First-principles data

the reaction CHCHCHCHC* + O* → CCHCHCHC* + OH* on the Ir(111) surface was studied in harmonic transition-state theory on rev-vdW-DF2 (remark: this method missed its lab check on barriers; a much lower path may exist), where its log10 of the forward rate constant in site⁻¹ s⁻¹ at 200 °C and unit coverages equals -1.1, its log10 of the forward rate constant in site⁻¹ s⁻¹ at 300 °C and unit coverages equals 1.4, its log10 of the forward rate constant in site⁻¹ s⁻¹ at 400 °C and unit coverages equals 3.2 and its 300 °C reverse rate constant per site at unit coverages, log10(k/s⁻¹) equals 0.8.

the reaction CH3N(CH3)CH2CHN(CH3)CH3* → CH3N(CH3)CH2CH* + N(CH3)2* on Si-terminated CoSi2(111) was studied in harmonic transition-state theory on r2SCAN+rVV10//rev-vdW-DF2 (remark: the same calculation in rev-vdW-DF2 missed its lab check on barriers), where its 200 °C forward rate constant, log10(k/s⁻¹) equals 7.1, its 300 °C forward rate constant, log10(k/s⁻¹) equals 8.3, its 400 °C forward rate constant, log10(k/s⁻¹) equals 9.1 and its 300 °C reverse rate constant per site at unit coverages, log10(k/s⁻¹) equals -2.2.

the surface step SiCl$_{3}$F(ads) → SiCl$_{3}$(ads) + F(ads) on CsCl-structured RuSi(110) with mixed Ru/Si termination was studied in harmonic transition-state theory on RPBE//rev-vdW-DF2 (remark: the path may rise further; only an estimate, as no saddle converged; the reactant is unbound in this method, so this means little), where its 200 °C forward rate constant, log10(k/s⁻¹) equals -1.5, its 300 °C forward rate constant, log10(k/s⁻¹) equals 0.9 and its 400 °C forward rate constant, log10(k/s⁻¹) equals 2.6.

the chain-breaking step C6* → CCCC* + C2* on the Al/Rh-terminated RhAl(110) slab (chain-C6: a chain of bare carbon atoms) was studied in harmonic transition-state theory on optB88-vdW//rev-vdW-DF2 (remark: the same calculation in rev-vdW-DF2 missed its lab check on barriers), where its 200 °C forward rate constant, log10(k/s⁻¹) equals -7.2, its 300 °C forward rate constant, log10(k/s⁻¹) equals -3.8, its 400 °C forward rate constant, log10(k/s⁻¹) equals -1.4 and its 300 °C reverse rate constant per site at unit coverages, log10(k/s⁻¹) equals 0.7.

Within harmonic transition-state theory on optB88-vdW//rev-vdW-DF2, splitting of CHCHC* into CHC* + CH* on the mixed nitrogen/titanium-terminated TiN(100) surface (remark: the same calculation in rev-vdW-DF2 missed its lab check on barriers) is found to have a 200 °C forward rate constant, log10(k/s⁻¹) of -5.9, a 300 °C forward rate constant, log10(k/s⁻¹) of -2.6, a 400 °C forward rate constant, log10(k/s⁻¹) of -0.3 and a 300 °C reverse rate constant per site at unit coverages, log10(k/s⁻¹) of 5.6.

the bimolecular surface reaction of AlH3 and RhCl3 adsorbates to AlH3Cl and RhCl2 adsorbates on the (111) face of rhodium was studied in harmonic transition-state theory on optB88-vdW//rev-vdW-DF2 (remark: the same calculation in rev-vdW-DF2 missed its lab check on barriers; the barrier may be far too high, as the path may not begin at the reactant's lowest pose), where its log10 of the forward rate constant in site⁻¹ s⁻¹ at 200 °C and unit coverages equals 6.8, its log10 of the forward rate constant in site⁻¹ s⁻¹ at 300 °C and unit coverages equals 7.7, its log10 of the forward rate constant in site⁻¹ s⁻¹ at 400 °C and unit coverages equals 8.3 and its 300 °C reverse rate constant per site at unit coverages, log10(k/s⁻¹) equals 0.3.

the reaction MoF* → Mo* + F* on Mo(321) precovered with 5.4 F per nm² (1.11 nm² cell) was studied in harmonic transition-state theory on RPBE//rev-vdW-DF2 (remark: the layer rearranges into a higher form than its reference, and a lower one may exist; may be too fast, as any rise to the separated fragments isn't counted), where its 200 °C forward rate constant, log10(k/s⁻¹) equals 3.2, its 300 °C forward rate constant, log10(k/s⁻¹) equals 4.7 and its 400 °C forward rate constant, log10(k/s⁻¹) equals 5.9.

Within harmonic transition-state theory on RPBE//rev-vdW-DF2, the reaction Ru(dmpd)* → Ru(CH3C(CH2)CHC(CH2)CH2)* + H* on Ru(10-15) (dmpd: 2,4-dimethylpentadienyl) is found to have a 200 °C forward rate constant, log10(k/s⁻¹) of 5.5, a 300 °C forward rate constant, log10(k/s⁻¹) of 6.7, a 400 °C forward rate constant, log10(k/s⁻¹) of 7.6 and a 300 °C reverse rate constant per site at unit coverages, log10(k/s⁻¹) of 4.8.

the reaction SiHBr3* → SiBr3* + H* on Si-terminated hexagonal MoSi2(10-11) was studied in harmonic transition-state theory on rev-vdW-DF2 (remark: this method missed its lab check on barriers; DFT didn't follow the whole path), where its 200 °C forward rate constant, log10(k/s⁻¹) equals 10.3, its 300 °C forward rate constant, log10(k/s⁻¹) equals 10.7, its 400 °C forward rate constant, log10(k/s⁻¹) equals 11.0 and its common logarithm of the reaction probability per molecule striking the surface from the gas at 300 °C equals -2.0.

Within harmonic transition-state theory on optB88-vdW//rev-vdW-DF2, the decomposition of adsorbed Ta(CH$_{3}$C(CH$_{2}$)CH$_{3}$)(CH$_{3}$)$_{3}$Cl into adsorbed Ta(CH$_{3}$)$_{3}$Cl and adsorbed CH$_{3}$C(CH$_{2}$)CH$_{3}$ on the Al-terminated (110) surface of Al$_{3}$Ta (remark: the same calculation in rev-vdW-DF2 missed its lab check on barriers) is found to have a 200 °C forward rate constant, log10(k/s⁻¹) of 10.5, a 300 °C forward rate constant, log10(k/s⁻¹) of 11.0, a 400 °C forward rate constant, log10(k/s⁻¹) of 11.4 and a 300 °C reverse rate constant per site at unit coverages, log10(k/s⁻¹) of -1.3.

dissociation of adsorbed AlHBr$_{2}$ into AlHBr* and Br* on Al-terminated Al$_{3}$Ti(110) was studied in harmonic transition-state theory on r2SCAN+rVV10//rev-vdW-DF2 (remark: the same calculation in rev-vdW-DF2 missed its lab check on barriers), where its 200 °C forward rate constant, log10(k/s⁻¹) equals 9.5, its 300 °C forward rate constant, log10(k/s⁻¹) equals 10.0, its 400 °C forward rate constant, log10(k/s⁻¹) equals 10.4, its 300 °C reverse rate constant per site at unit coverages, log10(k/s⁻¹) equals 12.4 and its common logarithm of the reaction probability per molecule striking the surface from the gas at 300 °C equals 0.0.

Within harmonic transition-state theory on r2SCAN+rVV10//rev-vdW-DF2, the elementary step cyclo[C(CH$_{2}$CH$_{3}$)(SiCl$_{2}$)CHCHCHCH]* ⟶ cyclo[C(CH$_{2}$CH$_{3}$)(SiCl)CHCHCHCH]* + Cl* on the Ni-terminated (100) facet of δ-Ni$_{2}$Si in the cell setting b < a < c (remark: the same calculation in rev-vdW-DF2 missed its lab check on barriers) is found to have a 200 °C forward rate constant, log10(k/s⁻¹) of 9.2, a 300 °C forward rate constant, log10(k/s⁻¹) of 9.8, a 400 °C forward rate constant, log10(k/s⁻¹) of 10.3 and a 300 °C reverse rate constant per site at unit coverages, log10(k/s⁻¹) of 9.1.

Within harmonic transition-state theory on optB88-vdW//rev-vdW-DF2, SiH$_{3}$OH* → SiH$_{3}$* + OH* on Si-terminated Mo$_{5}$Si$_{3}$(110) (remark: the same calculation in rev-vdW-DF2 missed its lab check on barriers) is found to have a 200 °C forward rate constant, log10(k/s⁻¹) of -0.4, a 300 °C forward rate constant, log10(k/s⁻¹) of 1.9, a 400 °C forward rate constant, log10(k/s⁻¹) of 3.4, a 300 °C reverse rate constant per site at unit coverages, log10(k/s⁻¹) of -0.9 and a common logarithm of the reaction probability per molecule striking the surface from the gas at 300 °C of -4.5.

the reaction Pt(MeCp)(CH3)3* + H* → Pt(CH3)3* + MeCpH* on Si-terminated PtSi(011) (axes b < a < c) (MeCpH: 1-methylcyclopentadiene) was studied in harmonic transition-state theory on optB88-vdW//rev-vdW-DF2 (remark: the same calculation in rev-vdW-DF2 missed its lab check on barriers; the saddle is only one stage's, and another may be higher; a much lower path may exist; DFT didn't follow the whole path), where its log10 of the forward rate constant in site⁻¹ s⁻¹ at 200 °C and unit coverages equals -4.0, its log10 of the forward rate constant in site⁻¹ s⁻¹ at 300 °C and unit coverages equals -1.3, its log10 of the forward rate constant in site⁻¹ s⁻¹ at 400 °C and unit coverages equals 0.6 and its 300 °C reverse rate constant per site at unit coverages, log10(k/s⁻¹) equals -17.8.

the reaction Al(N(CH3)2)(Cp)* → Al(Cp)* + N(CH3)2* on Al-terminated RuAl(100) was studied in harmonic transition-state theory on rev-vdW-DF2 (remark: this method missed its lab check on barriers), where its 200 °C forward rate constant, log10(k/s⁻¹) equals 4.1, its 300 °C forward rate constant, log10(k/s⁻¹) equals 6.0, its 400 °C forward rate constant, log10(k/s⁻¹) equals 7.3 and its 300 °C reverse rate constant per site at unit coverages, log10(k/s⁻¹) equals 12.1.

dissociation of cyclo[CH$_{2}$CH$_{2}$CH$_{2}$CH$_{2}$CHCH]* into cyclo[CH$_{2}$CH$_{2}$CH$_{2}$CHCHCH]* and H* on Si-terminated C54-TiSi$_{2}$(111) was studied in harmonic transition-state theory on rev-vdW-DF2 (remark: this method missed its lab check on barriers), where its 200 °C forward rate constant, log10(k/s⁻¹) equals 4.2, its 300 °C forward rate constant, log10(k/s⁻¹) equals 5.9, its 400 °C forward rate constant, log10(k/s⁻¹) equals 7.1, its 300 °C reverse rate constant per site at unit coverages, log10(k/s⁻¹) equals 7.7 and its common logarithm of the reaction probability per molecule striking the surface from the gas at 300 °C equals -5.1.

the reaction Al(Me-amd)I* → AlI* + Me-amd* on Al/Ni-terminated NiAl(110) (Me-amd: N,N'-dimethylacetamidinate) was studied in harmonic transition-state theory on optB88-vdW//rev-vdW-DF2 (remark: the same calculation in rev-vdW-DF2 missed its lab check on barriers; only an estimate, as no saddle converged), where its 200 °C forward rate constant, log10(k/s⁻¹) equals 5.8, its 300 °C forward rate constant, log10(k/s⁻¹) equals 6.8, its 400 °C forward rate constant, log10(k/s⁻¹) equals 7.4 and its 300 °C reverse rate constant per site at unit coverages, log10(k/s⁻¹) equals 12.2.

the reaction MoOCl4* → MoOCl3* + Cl* on Mo/N-terminated β-Mo2N(001) was studied in harmonic transition-state theory on optB88-vdW//rev-vdW-DF2 (remark: the same calculation in rev-vdW-DF2 missed its lab check on barriers; it probably has a faster way to split), where its 200 °C forward rate constant, log10(k/s⁻¹) equals 11.8, its 300 °C forward rate constant, log10(k/s⁻¹) equals 12.0, its 400 °C forward rate constant, log10(k/s⁻¹) equals 12.1, its 300 °C reverse rate constant per site at unit coverages, log10(k/s⁻¹) equals 3.3 and its common logarithm of the reaction probability per molecule striking the surface from the gas at 300 °C equals 0.0.

the surface reaction RhF$_{3}$* → RhF$_{2}$* + F* on the Si-terminated MnP-type RhSi(011) surface (axes b < a < c) was studied in harmonic transition-state theory on RPBE//rev-vdW-DF2 (remark: a reactant or product has no intact minimum; further bonds break past the saddle), where its 200 °C forward rate constant, log10(k/s⁻¹) equals 12.9, its 300 °C forward rate constant, log10(k/s⁻¹) equals 13.0 and its 400 °C forward rate constant, log10(k/s⁻¹) equals 13.0.

the surface dissociation step Al(CH$_{3}$)Cl* + * → Al(CH$_{3}$)* + Cl* on Al/Co-terminated CoAl(110) was studied in harmonic transition-state theory on optB88-vdW//rev-vdW-DF2 (remark: the same calculation in rev-vdW-DF2 missed its lab check on barriers), where its 200 °C forward rate constant, log10(k/s⁻¹) equals 10.9, its 300 °C forward rate constant, log10(k/s⁻¹) equals 11.1, its 400 °C forward rate constant, log10(k/s⁻¹) equals 11.3 and its 300 °C reverse rate constant per site at unit coverages, log10(k/s⁻¹) equals 9.3.

the surface dissociation step CH$_{3}$CHCH$_{2}$* + * → CH$_{3}$CHCH* + H* on Al/Sc-terminated Al$_{3}$Sc(111) was studied in harmonic transition-state theory on RPBE//rev-vdW-DF2, where its 200 °C forward rate constant, log10(k/s⁻¹) equals 4.4, its 300 °C forward rate constant, log10(k/s⁻¹) equals 5.9, its 400 °C forward rate constant, log10(k/s⁻¹) equals 7.1, its 300 °C reverse rate constant per site at unit coverages, log10(k/s⁻¹) equals 3.7 and its common logarithm of the reaction probability per molecule striking the surface from the gas at 300 °C equals -12.1.

the reaction SiHOH* → OH* + SiH* on Si-terminated tetragonal WSi2(112) was studied in harmonic transition-state theory on RPBE//rev-vdW-DF2, where its 200 °C forward rate constant, log10(k/s⁻¹) equals 8.2, its 300 °C forward rate constant, log10(k/s⁻¹) equals 9.0 and its 400 °C forward rate constant, log10(k/s⁻¹) equals 9.5.

Ta(NH$_{3}$)I$_{3}$* → Ta(NH$_{3}$)I$_{2}$* + I* on the N-terminated ε-TaN(10$\bar{1}$1) surface was studied in harmonic transition-state theory on optB88-vdW//rev-vdW-DF2 (remark: the same calculation in rev-vdW-DF2 missed its lab check on barriers; the saddle has no imaginary mode on a rigid slab), where its 200 °C forward rate constant, log10(k/s⁻¹) equals 11.9, its 300 °C forward rate constant, log10(k/s⁻¹) equals 12.0, its 400 °C forward rate constant, log10(k/s⁻¹) equals 12.0 and its 300 °C reverse rate constant per site at unit coverages, log10(k/s⁻¹) equals 5.8.

Within harmonic transition-state theory on r2SCAN+rVV10//rev-vdW-DF2, H$_{2}$* + Br* → HBr* + H* on Mo$_{3}$Si (110), Si-terminated surface (remark: the same calculation in rev-vdW-DF2 missed its lab check on barriers) is found to have a log10 of the forward rate constant in site⁻¹ s⁻¹ at 200 °C and unit coverages of 0.7, a log10 of the forward rate constant in site⁻¹ s⁻¹ at 300 °C and unit coverages of 2.9, a log10 of the forward rate constant in site⁻¹ s⁻¹ at 400 °C and unit coverages of 4.5 and a 300 °C reverse rate constant per site at unit coverages, log10(k/s⁻¹) of 12.8.